Calculated properties

Calculations on a freestanding HfO2 membrane with (110) faces and 6 cation layers, derived from the tetragonal P42/nmc polymorph (indexed with a = 3.6 Å, b = 3.6 Å, c = 5.2 Å, coverage of 3 H2O per 26 Å² on each surface) with r2SCAN+rVV10 (remark: the same calculation in HSE06 missed its lab check; some molecules are loosely bound and turn easily; sensitive to the arrangement of H; the k-mesh can miss a band edge) yield an ionisation energy (from the bulk band edge, mean of both faces) of 6.06 eV.

With r2SCAN+rVV10, we obtain for an antipolar Pbca Hf0.5Zr0.5O2 (001) slab in vacuum (4 cation layers) (indices defined for lattice constants 10.0, 5.2, 5.1 Å, hafnium and zirconium occupying alternate planes, nothing adsorbed) (remark: the same calculation in HSE06 missed its lab check; the k-mesh can miss a band edge) an ionisation energy (from the bulk band edge, mean of both faces) of 7.42 eV.

Calculations on a free-standing (011) film of 12 cation layers cut from polar orthorhombic (Pca21) ZrO2 (polar axis c, 1×2 cell, with 1 × (O²⁻ added on the positive face and O²⁻ taken off on the negative face) per 76 Å² cell) with one-shot HSE06 on r2SCAN+rVV10 orbitals and geometries (remark: not checked against measurements; the k-mesh can miss a band edge) yield an ionisation energy (polarization's positive face) of 6.54 eV, an ionisation energy (polarization's negative face) of 6.63 eV, an electron affinity (polarization's positive face) of 1.97 eV, an electron affinity (polarization's negative face) of 2.05 eV and a calculated band gap (counting any surface states) of 4.58 eV.

With HSE06 on r2SCAN+rVV10 geometries, we obtain for a free-standing (110) film of 4 cation layers cut from rutile (P42/mnm) TiO2 (bare) (remark: this method missed its lab check; the k-mesh can miss a band edge) an ionisation energy (from the bulk band edge, mean of both faces) of 8.21 eV.

Calculations on a (10-10) slab in vacuum with 6 cation layers cleaved from bulk wurtzite ZnO (space group P6_3mc) ((2×1) cell, 2 HCl(ads)/34 Å² on each side) with one-shot HSE06 on r2SCAN+rVV10 orbitals and geometries (remark: this method missed its lab check; sensitive to the arrangement of H; the k-mesh can miss a band edge) yield an ionisation energy (from the bulk band edge, mean of both faces) of 8.68 eV.

Calculations on a (11-20) slab in vacuum with 10 cation layers cleaved from bulk wurtzite GaN (space group P6_3mc) (H2O coverage of 4 per 29 Å² on each side) with one-shot HSE06 on r2SCAN+rVV10 orbitals and geometries (remark: not checked against measurements; some molecules are loosely bound and turn easily; sensitive to the arrangement of H; the k-mesh can miss a band edge) yield an ionisation energy (mean of both faces) of 6.12 eV, an electron affinity (mean of both faces) of 2.56 eV and a calculated band gap (counting any surface states) of 3.55 eV.